Computed values

HSE predicts that Pb4Se3Te2Zn in Cm has a mean bond length between the Zn site and its 6 nearest neighbours of 3.022 Å. r²SCAN predicts that MgSn2Te4Zn in P2/m has a mean bond length between the Zn site and its 6 nearest neighbours of 2.944 Å.